{"compound": "HfZrCdAg", "space_group": "P4mm", "method": "PET-MAD-S 1.6 (machine-learned potential)", "remark": "doubtful: it relaxed to a cell whose proportions differ from the given one's by over 8%", "Hill-averaged shear modulus GH [GPa]": 32.79, "modulus of elasticity (Hill average) [GPa]": 87.10, "second-order elastic constant C11 [GPa]": 124.5, "second-order elastic constant C12 [GPa]": 44.89, "second-order elastic constant C13 [GPa]": 78.48, "second-order elastic constant C33 [GPa]": 113.8}
{"compound": "NaTlCdSe₂", "space_group": "C2/m, no. 12", "system": "at the lattice parameters of NaTlCdTe₂", "method": "PBEsol", "minimum optical phonon frequency ω_min at the Γ point (imaginary modes negative) [cm⁻¹]": 22.29}
{"compound": "Zr₃S₂Se₄", "space_group": "P3̄m1, no. 164", "method": "rVV10", "remark": "without LO-TO splitting", "ω_max(Γ) [cm⁻¹]": 307}
{"compound": "Ca₂MnI₆", "space_group": "P3̄1m, no. 162", "method": "r²SCAN+rVV10", "minimum optical phonon frequency ω_min at the Γ point (imaginary modes negative) [cm⁻¹]": 35.71}
{"compound": "HfVF₆", "space_group": "Fm3̄m, no. 225", "system": "at the lattice parameters of HfNbF₆", "method": "r²SCAN", "minimum optical phonon frequency ω_min at the Γ point (imaginary modes negative) [cm⁻¹]": 81.00}
{"compound": "HfTi₃P₂", "space_group": "I4mm, no. 107", "method": "HSE06", "second-order elastic constant C33 [GPa]": 341.3, "second-order elastic constant C44 [GPa]": 81.09, "νH": 0.274, "polycrystalline P-wave velocity [km s⁻¹]": 6.415, "transverse elastic wave velocity in the polycrystal [km s⁻¹]": 3.582, "Debye temperature from elastic constants [K]": 478.5}
{"compound": "CoPS", "space_group": "Pmn2₁, no. 31", "system": "+1% axial strain in the [100] direction", "method": "revTPSS", "strain energy Es [meV per atom]": 0.924, "uniaxial stress (tension positive) [GPa]": 2.283}
{"compound": "CaPd₂As₂P₂", "space_group": "Immm, no. 71", "method": "HISS", "theoretical Eg [eV]": 0.00}